Simulation summary

LAK gives ordered Zr₀.₅Ti₀.₅Si (space group P2/m) a volume of 16.6 Å³ per atom.